Calculations on FeNbI6 in P-31m with r2SCAN+U yield a magnetic moment per atom of 0.62 μB/atom.